Within r²SCAN+rVV10, the reaction Ge-H* + ZrCl4 → Ge-ZrCl3* + HCl (ligand exchange on a hydrogen-ended surface) on Ge(100)-(2×1)-H with singly H-terminated dimer atoms (1.28 nm² supercell) is found to have a length of the new Zr-Ge bond in the product of 2.67 Å.